Computed values

the reaction ZnBr₂(g) → ZnBr(g) + Br(g) was studied in CCSD(T)//ωB97X-D3(BJ) (remark: not checked against measurements), where its 0 K bond dissociation energy equals 3.90 eV.
The reaction SiH4(g) → SiH3* + H* (dissociative adsorption) at the two atoms of one dimer (bare Ge and bare Ge) on clean Si(001)-2×1 with its top two layers of Ge (2.36 nm² supercell) was studied in HSE06-D3(BJ)//r²SCAN+rVV10 (remark: not checked against measurements), where its pre-reaction adsorption energy, negative when bound equals -0.43 eV and its reaction energy from separated reactants to product equals -1.60 eV.